Calculated properties

PBEsol predicts that AlBiTa6 (P4/mmm) has a mass per unit volume of 14.31 g cm⁻³, an energy relative to competing phases of 47 meV atom⁻¹ and a N(EF) of 0.69 per eV per atom. r2SCAN gives HfNi3 (I4/mmm) a mass per unit volume of 11.66 g cm⁻³, an energy relative to competing phases of 58 meV atom⁻¹, a cohesive energy (E_coh) of 5.52 eV per atom and a N(EF) of 0.32 per eV per atom.